First-principles data

| crystal | system | method | remark | gallium-69 contact hyperfine constant [MHz] | Ga-69 dipolar hyperfine constant A_dip (A∥ = A_iso + 2A_dip) [MHz] |
|---|---|---|---|---|---|
| wurtzite gallium mononitride | Li–O complex (Li_Ga–O_N), charge +1, spin 1, about C1 symmetry, nucleus: Ga with 4 N at 1.93 to 1.95 Å, 1.95 Å from the atom with the most spin, the 3rd highest in isotropic coupling's size of 3 such | HSE06 | the isotropic part lacks core polarization | -50.9 | 0.98 |